[r²SCAN] ZrBr2, two-dimensional (2D) nanosheet: formation energy from the elements = -1.62 eV atom⁻¹
[rVV10] InPd6Au [P4/mmm, tetragonal] (remark: doubtful: it includes the strain energy of another functional's geometry): formation energy from the elements = -0.18 eV atom⁻¹
[RPBE] 19H-SiC [P3m1] (remark: doubtful: it includes the strain energy of another functional's geometry): formation energy from the elements = -0.22 eV atom⁻¹; vs measured: SiC (cubic, beta, F-43m): formation enthalpy = -65.3 kJ/mol, or -0.338 eV/atom (298.15 K)
[GGA-PBEsol] hexagonal WSi2 [P6222] (remark: doubtful: it includes the strain energy of another functional's geometry): formation energy from the elements = -0.38 eV atom⁻¹; vs measured: WSi2 (I4/mmm): formation enthalpy = -0.324 eV/atom (298 K)
[r²SCAN] Al4P3As [Cm, monoclinic] (remark: doubtful: it includes the strain energy of another functional's geometry): formation energy from the elements = -0.72 eV atom⁻¹
[WC] GaAl3O6 [R32] (remark: doubtful: it includes the strain energy of another functional's geometry): formation energy from the elements = -2.84 eV atom⁻¹
[r²SCAN] Hf2W2AlC3 [P-3m1, trigonal]: formation energy from the elements = -0.41 eV atom⁻¹
[GGA-PBE] Sr2TiReO6 [Fm-3m, cubic] (remark: doubtful: it includes the strain energy of another functional's geometry): formation energy from the elements = -2.62 eV atom⁻¹
[revTPSS] SrLaFe2O6 [R32, rhombohedral] (remark: doubtful: it includes the strain energy of another functional's geometry): formation energy from the elements = -2.26 eV atom⁻¹
[GGA-PBEsol] Al5GaN6 [P3m1, trigonal]: formation energy from the elements = -1.32 eV atom⁻¹
[PBE+D3(BJ)] In3GaTe4 [P3m1, trigonal]: formation energy from the elements = -0.27 eV atom⁻¹
[PBE+U] CuNiCrF6 [P321, trigonal]: formation energy from the elements = -2.33 eV atom⁻¹
[r²SCAN] BSbO4 [I41/amd, tetragonal]: formation energy from the elements = -1.79 eV atom⁻¹
[r2SCAN+rVV10] PbTiCSn [P3m1] (remark: doubtful: it includes the strain energy of another functional's geometry): formation energy from the elements = 0.11 eV atom⁻¹
[GGA-PBEsol] Zr2VWMn4 [R-3m, rhombohedral]: formation energy from the elements = -0.09 eV atom⁻¹
[GGA-PBE] TaNbW2S8 [Pm, monoclinic] (remark: doubtful: it includes the strain energy of another functional's geometry): formation energy from the elements = -0.65 eV atom⁻¹